Calculated properties

Within r²SCAN, Ni₃Ir₂Zn₄GeSb (Cmmm) is found to have a heat of formation of -0.17 eV/atom.
K₃LaF₆ (Ia3̄) was studied in r²SCAN+rVV10, where its heat of formation equals -3.54 eV/atom.
In experiments on Li0.5Al2.5S4 (alloy, spinel, Fd-3m), the density is 2.65 g/cm³ (X-ray density). Within r²SCAN+rVV10, LiAl₅S₈ (F4̄3m) (spin-restricted) is found to have a mass density of 2.67 g/cm³ and a cohesive energy of 4.53 eV/atom.
Within HSE06, Mg₂TiSnO₆ (R3̄) is found to have a computed Eg^dir of 5.33 eV and a computed band-gap energy (incl. SOC) of 5.28 eV.
In experiments on NaF (Fm-3m), the formation enthalpy is -2.949 eV/atom (from solid metal and gaseous halogen). Within r²SCAN, rocksalt sodium fluoride (Fm3̄m) is found to have a heat of formation of -2.98 eV/atom.
Within HSE06, Rb₂LiLaH₆ (Fm3̄m) is found to have an average volume per atom of 18.5 Å^3/atom.
Within r²SCAN, Ti2V3Tc4 (P-3m1) is found to have an average volume per atom of 14.1 Å^3/atom.
Within r²SCAN, AgMgPS₄ (Pna2₁) is found to have a computed Eg^dir of 2.71 eV.
Experiment gives Li2WO4 (R-3) an optical gap of 4.1 eV (direct-transition Tauc fit, Kubelka-Munk Tauc plot). Within HSE06, dilithium tungstate (I4̄) is found to have a computed Eg^dir of 6.66 eV and a computed band-gap energy (incl. SOC) of 6.51 eV.
Sc6TiNb5O24 (P-1) was studied in r²SCAN (remark: the magnetic order is undecided), where its magnetic moment per atom equals 0.03 μB per atom.
Ta5VN6 (P-6m2) was studied in r²SCAN, where its mass density equals 13.78 g/cm³, its cohesive energy equals 7.42 eV/atom and its density of states at the Fermi level equals 0.037 per eV per atom.
Within r²SCANh, PbTi₇Si₁₆O₄₈ (P2) is found to have a magnetic moment per atom of 0.00 μB per atom.